DFT results

formula & symmetry & functional & remark & bulk over shear modulus & longitudinal sound speed [km/s] & transverse sound speed [km/s] & mean sound speed [km/s] & Debye temperature [K] & minimum lattice thermal conductivity [W/(m K)] \\
\hline
Ti2CrRh9 & P4/mmm & DFT (r2SCAN) & metallic, and in good metals electrons carry most of the heat & 1.74 & 6.35 & 3.62 & 4.02 & 499 & 1.3 \\
Mg2VF6 & P42/mnm & r²SCAN+U & - & 2.31 & 6.94 & 3.63 & 4.06 & 538 & 1.6 \\
Cu3Mn2O8 & P-1 & r²SCAN+U & - & 2.12 & 5.13 & 2.76 & 3.08 & 406 & 1.2 \\
HfPd6Sb & P4/mmm & DFT (r2SCAN) & metallic, and in good metals electrons carry most of the heat & 2.72 & 4.63 & 2.30 & 2.58 & 304 & 0.81 \\
La2NHTe & I-4m2 & DFT (r2SCAN) & - & 1.91 & 4.22 & 2.34 & 2.61 & 277 & 0.63 \\
Ca3Pt2Ag & P4/mmm & DFT (r2SCAN) & metallic, and in good metals electrons carry most of the heat & 2.17 & 3.59 & 1.92 & 2.14 & 227 & 0.52 \\
CaCrTeO6 & P-31c & DFT (r2SCAN) & - & 2.05 & 6.34 & 3.44 & 3.84 & 492 & 1.4 \\
GeV4Te4S4 & F-43m & DFT (r2SCAN) & - & 1.42 & 4.02 & 2.42 & 2.68 & 276 & 0.59 \\
Na2Ba6Si4O15 & P21/c & DFT (r2SCAN) & - & 1.89 & 5.34 & 2.97 & 3.31 & 398 & 1.0 \\
La3ScSb5 & P63/mcm & r²SCAN+rVV10 & metallic, and in good metals electrons carry most of the heat & 1.74 & 4.02 & 2.29 & 2.55 & 249 & 0.51 \\
YBi3Se6 & P21/m & r²SCAN+rVV10 & - & 2.64 & 2.97 & 1.49 & 1.67 & 163 & 0.36 \\
CuAu2InO6 & C2/c & r²SCAN+rVV10 & - & 3.00 & 3.82 & 1.83 & 2.06 & 263 & 0.77 \\
Y3RhZn8 & R3m & DFT (r2SCAN) & metallic, and in good metals electrons carry most of the heat & 2.03 & 4.34 & 2.37 & 2.64 & 304 & 0.75 \\
MnCo10B3 & Fm-3m & DFT (r2SCAN) & metallic, and in good metals electrons carry most of the heat & 2.18 & 6.42 & 3.42 & 3.82 & 529 & 1.6 \\
Y4As2PSe & P2/m & DFT (r2SCAN) & metallic, and in good metals electrons carry most of the heat & 1.44 & 5.55 & 3.33 & 3.68 & 380 & 0.82 \\
HfPd12In3 & P4/mmm & DFT (r2SCAN) & metallic, and in good metals electrons carry most of the heat & 3.21 & 4.48 & 2.10 & 2.37 & 280 & 0.76 \\
LaSiP3 & P21/c & DFT (r2SCAN) & - & 1.69 & 5.37 & 3.08 & 3.43 & 363 & 0.81 \\
CuHgInTe3 & Cm & r²SCAN+rVV10 & - & 2.66 & 3.29 & 1.65 & 1.85 & 174 & 0.37 \\
HfZrPdAg & P4mm & DFT (r2SCAN) & metallic, and in good metals electrons carry most of the heat & 2.27 & 4.42 & 2.33 & 2.61 & 291 & 0.71 \\
CrNi12Zn3 & P4/mmm & DFT (r2SCAN) & metallic, and in good metals electrons carry most of the heat & 2.19 & 5.88 & 3.13 & 3.50 & 469 & 1.4 \\
copper diphosphide (CuP2) & P21/c & DFT (r2SCAN) & - & 1.69 & 6.39 & 3.68 & 4.08 & 482 & 1.2 \\
Mo4Ir5Zn & P4/mmm & DFT (r2SCAN) & metallic, and in good metals electrons carry most of the heat & 1.81 & 5.70 & 3.22 & 3.58 & 436 & 1.1 \\
CaBi(BO3)2 & R-3 & DFT (r2SCAN) & - & 2.14 & 5.83 & 3.13 & 3.49 & 452 & 1.3 \\
Zn2P4O12·8H2O & P-1 & DFT (r2SCAN) & - & 2.30 & 4.95 & 2.60 & 2.91 & 407 & 1.3 \\